DFT results

hybrid DFT (HSE06) predicts that a Na atom occupying a La lattice site (NaLa) in A-La2O3 (atoms exchanged with reservoirs of the pure elements) (remark: a hybrid suits this metal reservoir poorly; not checked against measurements) has an energy of defect formation with the Fermi level at the gap centre of 5.27 eV, a q minimizing the formation energy E_f(q) at EF = Eg/2 above the VBM of -2 e, an energy of formation for net charge 0 with the electron chemical potential at the VBM of 7.78 eV and an energy of formation for net charge -2 with the electron chemical potential at the VBM of 10.54 eV.
rev-vdW-DF2 with HSE06 band edges gives a Ta interstitial defect (Ta_i) in rutile GeO2 (atoms exchanged with reservoirs of the pure elements) (remark: a lower state may be missing; an unsure finite-size correction; not checked against measurements) an energy of defect formation with the Fermi level at the gap centre of 0.77 eV and a q minimizing the formation energy E_f(q) at EF = Eg/2 above the VBM of 5 e.
r²SCAN with HSE06 band edges gives a C interstitial defect (C_i) in cubic AlP (atoms exchanged with reservoirs of the pure elements) (remark: a lower state may be missing; not checked against measurements) an energy of defect formation with the Fermi level at the gap centre of 4.32 eV and a q minimizing the formation energy E_f(q) at EF = Eg/2 above the VBM of 0.00 e.
r²SCAN with HSE06 band edges gives interstitial Cl in ScAl7N8 (Cm) (an ordered alloy, with the pure elements as reservoirs) (remark: a lower state may be missing; not converged with the cell's size; not checked against measurements) an energy of defect formation with the Fermi level at the gap centre of 5.55 eV and a q minimizing the formation energy E_f(q) at EF = Eg/2 above the VBM of 0.00 e.
rev-vdW-DF2 with HSE06 band edges gives an Al atom occupying a Cd lattice site (AlCd) in wurtzite CdSe (atoms exchanged with reservoirs of the pure elements) (remark: not checked against measurements) an energy of defect formation with the Fermi level at the gap centre of -1.14 eV and a q minimizing the formation energy E_f(q) at EF = Eg/2 above the VBM of 1 e.
r²SCAN with HSE06 band edges predicts that a Pt interstitial defect (Pt_i) in Si (atoms exchanged with reservoirs of the pure elements) (remark: a lower state may be missing; not checked against measurements) has an energy of defect formation with the Fermi level at the gap centre of 1.14 eV and a q minimizing the formation energy E_f(q) at EF = Eg/2 above the VBM of 0.00 e.
hybrid DFT (HSE06) predicts that Nb on Hf's site in 1T-HfS2 (P-3m1) (with the pure elements as reservoirs) (remark: a hybrid suits this metal reservoir poorly; not checked against measurements) has an energy of defect formation with the Fermi level at the gap centre of 2.24 eV, a q minimizing the formation energy E_f(q) at EF = Eg/2 above the VBM of 1 e, an energy of formation for net charge +1 with the electron chemical potential at the VBM of 1.33 eV, an energy of formation for net charge 0 with the electron chemical potential at the VBM of 2.32 eV and an energy of formation for net charge -1 with the electron chemical potential at the VBM of 3.75 eV.
r²SCAN with HSE06 band edges predicts that a Br atom occupying an O lattice site (BrO) in MgO (atoms exchanged with reservoirs of the pure elements) (remark: not converged with the cell's size; not checked against measurements) has an energy of defect formation with the Fermi level at the gap centre of 7.04 eV and a q minimizing the formation energy E_f(q) at EF = Eg/2 above the VBM of 1 e.
hybrid DFT (HSE06) gives an Er atom occupying a Hf lattice site (ErHf) in ordered Hf0.5Zr0.5O2 (Cmmm, #65) (atoms exchanged with reservoirs of the pure elements) (remark: a lower state may be missing; a hybrid suits this metal reservoir poorly; the guest's 4f shell is frozen; not checked against measurements) an energy of defect formation with the Fermi level at the gap centre of 1.04 eV, a q minimizing the formation energy E_f(q) at EF = Eg/2 above the VBM of -1 e, an energy of formation for net charge +1 with the electron chemical potential at the VBM of 3.06 eV, an energy of formation for net charge 0 with the electron chemical potential at the VBM of 3.36 eV and an energy of formation for net charge -1 with the electron chemical potential at the VBM of 3.70 eV.
rev-vdW-DF2 with HSE06 band edges predicts that an Ag atom occupying a Si lattice site (AgSi) in beta-Si3N4 (P6_3/m, #176) (atoms exchanged with reservoirs of the pure elements) (remark: not converged with the cell's size; not checked against measurements) has an energy of defect formation with the Fermi level at the gap centre of 7.97 eV and a q minimizing the formation energy E_f(q) at EF = Eg/2 above the VBM of -2 e.
r²SCAN+rVV10 with HSE06 band edges gives a B atom occupying a Sb lattice site (BSb) in GaSb (atoms exchanged with reservoirs of the pure elements) (remark: an unsure finite-size correction; not checked against measurements) an energy of defect formation with the Fermi level at the gap centre of 1.80 eV and a q minimizing the formation energy E_f(q) at EF = Eg/2 above the VBM of -2 e.
rev-vdW-DF2 with HSE06 band edges gives Pb on Zr's site in ZrO2 (P42/nmc) (with the pure elements as reservoirs) (remark: not checked against measurements) an energy of defect formation with the Fermi level at the gap centre of 8.36 eV and a q minimizing the formation energy E_f(q) at EF = Eg/2 above the VBM of 0.00 e.
r²SCAN+rVV10 with HSE06 band edges gives a H interstitial defect (H_i) in ordered In0.75Al0.25As (P-43m, #215) (atomically ordered alloy, each species in equilibrium with its pure elemental phase) (remark: a lower state may be missing; not checked against measurements) an energy of defect formation with the Fermi level at the gap centre of 0.93 eV and a q minimizing the formation energy E_f(q) at EF = Eg/2 above the VBM of 1 e.
hybrid DFT (HSE06) predicts that Be on C's site in 3C-SiC (F-43m) (with the pure elements as reservoirs) (remark: not checked against measurements) has an energy of defect formation with the Fermi level at the gap centre of 5.65 eV, a q minimizing the formation energy E_f(q) at EF = Eg/2 above the VBM of 2 e, an energy of formation for net charge +4 with the electron chemical potential at the VBM of 1.76 eV, an energy of formation for net charge +3 with the electron chemical potential at the VBM of 2.56 eV, an energy of formation for net charge +2 with the electron chemical potential at the VBM of 3.42 eV and an energy of formation for net charge +1 with the electron chemical potential at the VBM of 4.64 eV.
r²SCAN with HSE06 band edges predicts that a P atom occupying an Al lattice site (PAl) in YAG (Y3Al5O12) (24d Wyckoff site, 4-fold oxygen coordination, average distance 1.77 Å, chemical potentials equal to those of the pure elements) (remark: not checked against measurements) has an energy of defect formation with the Fermi level at the gap centre of 2.00 eV and a q minimizing the formation energy E_f(q) at EF = Eg/2 above the VBM of 2 e.
r²SCAN with HSE06 band edges predicts that a Ga atom occupying a B lattice site (GaB) in BN (F-43m, #216) (atoms exchanged with reservoirs of the pure elements) (remark: not converged with the cell's size; not checked against measurements) has an energy of defect formation with the Fermi level at the gap centre of 4.71 eV and a q minimizing the formation energy E_f(q) at EF = Eg/2 above the VBM of 0.00 e.